Calculations on substitutional Sr on the C site in 3C-silicon carbide (F-43m, cubic) (net charge +4 e) with PBEsol (partly with r2SCAN force constants) + T-matrix (remark: not checked against measurements; the defect's scattering is probably a little low; a charged defect's resonance can depend on the cell's size; from a small supercell, whose images affect the defect strongly; rough, as an atom is too loosely held to be harmonic) yield a lowest resonant phonon-scattering frequency, sharp or broad, from the scattering phase shifts of 0.97 THz.